Task: estimate the RPBE ΔSCF on r2SCAN+rVV10 geometries result for a surface Ru atom (bonded to 9 Ru, and to Cl of the adsorbate; 1.2 Å below the adsorbate-free surface's top heavy atom; one of 4 alike) beside reacted BCl3 (split into BCl2 (on O and Ru) and Cl (on Ru)) on O-precovered Ru(0001) (0.25 ML, hcp sites, 2×2) (surface coverage 0.99 nm⁻²) (remark: its lab check passed, but had no case like this; other products may be lower).
Answer: Ru 3d5/2 core-level binding energy relative to EF (calibrated against one experimental peak) 279.70 eV and Ru 3d5/2 relative binding energy (substrate line set to zero) -0.29 eV